Formula, Space group, Method, Mean radius of the first coordination shell around the calcium site [Å]
Ca2ZnNAs, #11, r²SCAN, 2.485
CaTi2O5, #5, HSE, 2.575
Ca3MoO6, #12, HSE, 2.351